* anatase cell of 8 TiO2 units in which scandium replaces 2 of the titanium atoms and fluorine replaces 2 of the oxygen atoms, most stable of the configurations tested, unstressed C2/m structure: DFT-PBEsol (remark: not checked against measurements) calculated band-gap energy 2.35 eV
* gas-phase dissociative ionization e⁻ + AlMe3(PH3) → AlMe2(PH3)⁺ + CH3 + 2 e⁻: r2SCAN-D4//ωB97X-D3(BJ) (remark: not checked against measurements) thermodynamic threshold energy at 0 K 8.58 eV
* wurtzite-structure AlN with 16.7% of its cation sites occupied by Er, stress-free, Al40Er8N48 SQS supercell, one configuration, monodomain: DFT-PBEsol (remark: not checked against measurements) elastic constant C11 304 GPa, elastic constant C12 136 GPa, elastic constant C13 119 GPa, elastic constant C33 267 GPa, elastic constant C44 91 GPa
* Hf0.5Zr0.5O2 (polar orthorhombic Pca2₁) doped with Y on 6.25% of the cation sublattice and charge-balanced by vacancies on 1.56% of O sites, one Hf15Zr15Y2O63 quasi-random supercell as a single-domain (001) film, equibiaxial strain of -2%, Voigt axes set with 1 on the long axis and 3 on the polarization vector counted from the fluorite structure: DFT (r2SCAN) (remark: not checked against measurements) elastic constant C44 89 GPa, elastic constant C55 88 GPa, elastic constant C66 131 GPa
* single Li atom on freestanding pristine monolayer 1T-HfSe2, adatom at its binding site: r2SCAN+rVV10 (remark: the spin state depends on the k-mesh) atomic moment of lithium by Hirshfeld analysis 0.00 Bohr magnetons, net spin moment 1 Bohr magnetons
* interstitial H in amorphous In-Ga-Zn oxide (In:Ga:Zn = 1:3:6), 154-atom sample no. 6: r2SCAN + transition-state theory (remark: a learned potential made the glass; the activation energy is too high, to judge by measurements) activation energy for defect diffusion (charge +1, 100–400 °C) 0.87 eV, log10 of the Arrhenius prefactor of the diffusivity in cm²/s for charge +1 between 100 and 400 °C -1.7
* reaction [RuF5]2(g) + 11/2 SiH3N(CH3)2(g) → Ru2Si3(s) + 5/2 SiF4(g) + 11/2 CH3NCH2(g) + 11 H2(g): optB88-vdW//rev-vdW-DF2 (remark: this method missed its lab check, putting depositions too far uphill) E_elec(products) − E_elec(reactants) -14.53 eV, reaction free energy ΔG(T = 200 °C, pi = 1 bar for each gas) -22.96 eV, reaction free energy ΔG(T = 300 °C, pi = 1 bar for each gas) -24.44 eV, reaction free energy ΔG(T = 400 °C, pi = 1 bar for each gas) -25.94 eV
* W_Si defect 3.8 Å beneath the Co/Si-terminated (110) surface of CoSi2: rev-vdW-DF2 z(W) − z(top atoms of clean surface) -3.74 Å, W off-centering distance 0.06 Å, distance between W and the closest Co atom 2.33 Å, distance between W and the closest Si atom 2.69 Å, net Bader charge of W 0.74 e, largest atomic displacement in the host lattice 0.10 Å